First-principles data

AuS2Cl (space group No. 20), uniaxial strain ε = -1% along [100] by rev-vdW-DF2 → cell volume per atom 24.4 A^3/atom
C14H24Si2 (space group No. 12) by rVV10 (remark: doubtful) → conduction-band effective mass 2.57 m_0
ZrV5Cr2 (space group No. 139) by r²SCAN → formation energy per atom 0.26 eV/atom
α-cristobalite silicon dioxide, shear strain of +3% between the [001] and [110] directions by PBEsol → conduction-band effective mass 0.54 m_0 [measured: SiO2 (amorphous): electron mass = 0.5 m_e (film, tunnelling effective mass, thermally grown thin oxide, Fowler-Nordheim tunnelling)]
V3Cr3Ge2 (space group No. 155), (0001)-plane biaxial strain: +1.6%, cell clamped out of plane by PET-OMat-S (machine-learned potential) → strain energy 9.118 meV/atom, mean in-plane stress σ_∥ (positive = tensile) 6.921 GPa
Sr2TiRuO6 (space group No. 139) by r²SCAN+D3(BJ) → net spin moment 0.20 μB/atom
NbZn2Ge (space group No. 123) by WC → density of states N(E) averaged over approximately E_F ± 0.2 eV 0.564 states/eV per atom, Fermi-surface average of v_F 5.375 10⁵ m/s
titanium monosilicide (space group No. 65) by HSE06 → density of states N(E) averaged over approximately E_F ± 0.2 eV 0.404 states/eV per atom, Fermi-surface average of v_F 5.382 10⁵ m/s
C8H6N2O2S4 (space group No. 2), P = 3 GPa by HSEsol → theoretical minimum vertical band gap 1.582 eV, directional harmonic mean hole mass ⟨1/m_h*⟩⁻¹ 0.538 m_0
BAl3AsSb3 (space group No. 156) by HSE06 → theoretical VBM–CBM gap 0.00 eV
Y2P (space group No. 129) by r²SCAN → B_0 78 GPa
TiS5 (space group No. 63) by rev-vdW-DF2 → formation energy per atom -0.76 eV/atom